Formula	System	Method	Remark	Height above the adsorbate-free surface's top heavy atom [Å]
bare β-Si3N4(0001)	Cl atom (bonded to Ta, and to Si of the surface; Cl-Ta 2.45 Å, Cl-surface Si 2.24 Å; one of 2 alike) of intact adsorbed TaCl5, coverage 0.67 per nm²	r²SCAN+rVV10	the surface is metastable, as it has a lower form; partly dissociated, with a bond stretched by over 18%	1.6
clean NiSi(010) (Pnma setting, b the shortest axis)	Cl atom (in Cl3Nb; bonded to Nb, and to Si of the surface; Cl-Nb 2.91 Å, Cl-surface Si 2.13 Å) of reacted NbCl5 (split into Cl3Nb (on Ni and Si), Cl (on Si) and Cl (on Ni and Si)), coverage 0.89 per nm²	r²SCAN+rVV10	the thin slab distorts; the surface is metastable, as it has a lower form; other products may be lower	2.0